Compound, Symmetry, Method, Remark, Maximum zone-center phonon frequency (no LO-TO splitting) [cm-1]
ordered In0.8Ga0.2Sb, Imm2, PBEsol, without LO-TO splitting, 199
BiSbI6, R3, PBE+D3(BJ), without LO-TO splitting, 151
Sn3STe2, P-3m1, PBEsol, without LO-TO splitting, 179
YPbPS, P4/mmm, PBEsol, without LO-TO splitting, 215
W2MoSi6, Immm, PET-OMAD-S (machine-learned potential), without LO-TO splitting, 445
Fe4Ni, C2/m, MACE-MPA-0 (machine-learned potential), without LO-TO splitting, 248
PbCdTe2, Pmn2_1, PET-OMAD-S (machine-learned potential), doubtful: it relaxed to a cell whose proportions differ from the given one's by over 8%; without LO-TO splitting, 131
In3Ga2PAs4, Imm2, PET-OMAD-S (machine-learned potential), without LO-TO splitting, 317
Sn5ZnO6, Pm, PBE+D3(BJ), without LO-TO splitting, 511
Pd2SnGe, Pmn21, SevenNet-0 (machine-learned potential), without LO-TO splitting, 176
MgBe3O4, Cm, MACE-MPA-0 (machine-learned potential), without LO-TO splitting, 829
Hg4S2SeTe, Cm, MACE-MPA-0 (machine-learned potential), without LO-TO splitting, 224
LiMgPdSn-type RuFeCoSi, -, MACE-MPA-0 (machine-learned potential), without LO-TO splitting, 297
ordered Sc0.6In0.4N, Immm, PET-MAD-S 1.6 (machine-learned potential), without LO-TO splitting, 624
As4P3I3, Cm, PET-OMat-S+D3(BJ) (machine-learned potential), without LO-TO splitting, 362
Na3Pb2, C2/m, PET-OMat-S (machine-learned potential), without LO-TO splitting, 148
IrRhNiAl3, P4mm, PET-OMat-S (machine-learned potential), without LO-TO splitting, 393
CdMnS2, Pmn2_1, SevenNet-l3i5 (machine-learned potential), without LO-TO splitting, 286
Fe2Co3Ga, P4/mmm, PET-OMat-S (machine-learned potential), without LO-TO splitting, 284
RuNiSi2, P4/mmm, PET-OMat-S (machine-learned potential), without LO-TO splitting, 434
ScHf2C3, P-3m1, SevenNet-0 (machine-learned potential), without LO-TO splitting, 705
Mn2CoNi, P4/mmm, MACE-MPA-0 (machine-learned potential), without LO-TO splitting, 264
In2Al3P4As, Imm2, PBEsol, without LO-TO splitting, 434
InGaSe2, P63mc, r2SCAN+D4, without LO-TO splitting, 270
AuIn4, Ccce, PET-OMat-S (machine-learned potential), without LO-TO splitting, 122
Hf2TaC3, C2/m, PET-OMAD-S (machine-learned potential), without LO-TO splitting, 700
Ge3C, P3m1, LDA, without LO-TO splitting, 626
ScInN2, C2/m, PBEsol, without LO-TO splitting, 583
TaNbW2Si8, Cmm2, PBEsol, without LO-TO splitting, 407
FePt2Hg, P4/mmm, PBE, without LO-TO splitting, 244
Sr2HfZrO6, I4/m, MACE-MPA-0+D3(BJ) (machine-learned potential), without LO-TO splitting, 793
FeNi2, I4/mmm, SevenNet-l3i5 (machine-learned potential), without LO-TO splitting, 302